Formula & Space group & Theory & Formation enthalpy [eV per atom] \\
\hline
LuCo$_4$Ge$_2$ & P4$_2$/mnm, no. 136 & DFT-r2SCAN & -0.3 \\